{"compound": "Al1 Y2 Zn1", "space_group": "P4/mmm, No. 123", "method": "r2SCAN", "intrinsic resistivity at 300 K [μΩ-cm]": 33.6}
{"compound": "ScAgSi", "space_group": "P-6m2", "method": "PBEsol", "remark": "without LO-TO splitting", "highest optical phonon frequency at Γ [cm⁻¹]": 320}
{"compound": "TaNb6Pd", "space_group": "Pm-3", "method": "MACE-MPA-0 (machine-learned potential)", "lowest zone-center optical phonon frequency (negative if imaginary) [cm⁻¹]": 84.95}
{"compound": "Ni1 W2", "space_group": "I4/mcm, No. 140", "method": "PBEsol", "remark": "without LO-TO splitting", "highest optical phonon frequency at Γ [cm⁻¹]": 359}
{"compound": "La2Au", "space_group": "R-3m", "method": "HSE06", "theoretical band gap Eg [eV]": 0.00}
{"compound": "Ru2 Ta1 Zr1", "space_group": "P4/mmm, No. 123", "method": "r2SCAN", "electronic DOS in a window of about ±0.2 eV centered on the Fermi energy [states/eV per atom]": 0.775, "mean Fermi speed [10⁵ m/s]": 3.976, "Drude ħω_p (rms average over x, y and z) [eV]": 5.380, "ab-plane unscreened plasma frequency [eV]": 4.874, "Drude plasma energy ħω_p along the c axis [eV]": 6.271, "ρ0λ averaged over transport directions [10⁻¹⁶ Ω m²]": 9.604}
{"compound": "Au2 Br4 Cl2 Hf1", "space_group": "C2/m, No. 12", "method": "DD-r²SCANH", "theoretical band gap Eg [eV]": 3.60}
{"compound": "ordered Cd0.5Hg0.5Se0.25Te0.75", "space_group": "P3m1, No. 156", "method": "PET-OMat-S (machine-learned potential)", "bulk modulus [GPa]": 35}
{"compound": "Ag5 Nb1", "space_group": "P4/mmm, No. 123", "method": "r²SCAN+rVV10", "remark": "doubtful: it includes the strain energy of another functional's geometry", "E_f [eV/atom]": 0.11}
{"compound": "SiGeO4", "space_group": "P1", "method": "HSE06", "theoretical band gap Eg [eV]": 6.41}
{"compound": "Ag4 Sc1 Y1", "space_group": "C2/m, No. 12", "system": "+1.5% biaxial strain in (010), no Poisson relaxation", "method": "optB86b-vdW", "electronic DOS in a window of about ±0.2 eV centered on the Fermi energy [states/eV per atom]": 0.440}
{"compound": "C2 Co4 Cu1 Fe1 Sc2", "space_group": "I4/mmm, No. 139", "system": "at 8 GPa", "method": "HSE06", "theoretical band gap Eg [eV]": 0.00}
{"compound": "Mg2PbSiBi4", "space_group": "I-4", "method": "TASK", "remark": "doubtful: so small a gap may close between the k-points", "theoretical band gap Eg [eV]": 0.06}
{"compound": "ordered MgGe0.5Si0.5As2", "space_group": "I-4, No. 82", "method": "GW (G₀W₀@HSE06)", "theoretical Eg^dir [eV]": 2.083}
{"compound": "Cr1 Ta4", "space_group": "R-3m, No. 166", "system": "in the V4Cr lattice", "method": "LDA", "electronic DOS in a window of about ±0.2 eV centered on the Fermi energy [states/eV per atom]": 0.793}
{"compound": "Ta2Ru3", "space_group": "Fmmm", "method": "HSE06", "average volume per atom [Å³/atom]": 15.5}
{"compound": "ordered AgGaS0.5Se1.5", "space_group": "C2, No. 5", "system": "-0.8% isotropic strain within the (001) plane", "method": "SevenNet-0 (machine-learned potential)", "strain energy [meV atom⁻¹]": 0.612, "average in-plane stress (tensile positive) [GPa]": -0.475}
{"compound": "PtSe2Br6", "space_group": "P-1", "method": "PET-OMat-S+D3(BJ) (machine-learned potential)", "bulk modulus [GPa]": 13}
{"compound": "ordered Mo0.5W1.5Ta", "space_group": "P2/m, No. 10", "method": "r2SCAN", "Mo-site bond length averaged over the 8 nearest neighbours [angstrom]": 2.756}
{"compound": "ordered Mg0.25Hg0.75Se0.5Te0.5", "space_group": "Cmm2, No. 35", "method": "PBEsol", "E_f [eV/atom]": -0.37}
{"compound": "Al2PNbO8", "space_group": "Cmmm", "method": "r2SCAN", "theoretical band gap Eg [eV]": 1.41}
{"compound": "Al4 N3 P1", "space_group": "Pmm2, No. 25", "method": "LDA", "electronic DOS in a window of about ±0.2 eV centered on the Fermi energy [states/eV per atom]": 0.092}
{"compound": "Ca1 F6 Rh1", "space_group": "R-3, No. 148", "method": "HSE06", "remark": "doubtful: it relaxed to a cell whose proportions differ from the given one's by over 8%", "net spin moment [μB/atom]": 0.12}
{"compound": "Cd1 Ga1 P1 Se1", "space_group": "R3m, No. 160", "method": "PET-MAD-S 1.6 (machine-learned potential)", "remark": "without LO-TO splitting", "highest optical phonon frequency at Γ [cm⁻¹]": 321}